[r²SCAN] VZn3 in contact with 4H-SiC(0001): specific interfacial energy = 1.59 J m⁻²